## tetragonal MgZr2Pt9 (P4/mmm), -1% biaxial strain parallel to (110)
PET-MAD-S 1.6 (machine-learned potential) results
strain energy: 2.944 meV atom⁻¹
average in-plane stress (tensile positive): -2.996 GPa

## monoclinic TiMn2Te6 (C2/m), +1.5% [010]/[001] shear strain
HSE results
net spin moment: 0.67 μB/atom

## rhombohedral Ag5CoSn2 (R3m)
PET-OMat-S (machine-learned potential) results
remark: without LO-TO splitting
highest Γ-point phonon frequency: 152 1/cm

## monoclinic C4H2N10O7 (Pc)
DD-PBE0 results
calculated min. direct gap: 4.503 eV

## monoclinic Sc3CoRh2Pt6 (C2/m), -3.6% biaxial strain parallel to (001)
GGA-PBEsol results
electronic density of states near the Fermi level (within about 0.4 eV): 0.818 states/eV per atom
spin polarization around the Fermi energy: -13.63 %
maximum local spin moment: 1.156 μB
strain energy: 62.93 meV atom⁻¹
average in-plane stress (tensile positive): -20.42 GPa

## Fe8Pt6CoPd (P-1)
HSE results
net spin moment: 1.95 μB/atom

## orthorhombic Ru2CoNiAl4 (Immm)
r²SCAN results
average volume per atom: 12.4 Å³ per atom

## trigonal MgHf2Ni4Al (P-3m1)
r²SCAN results
electronic density of states near the Fermi level (within about 0.2 eV): 0.597 states/eV per atom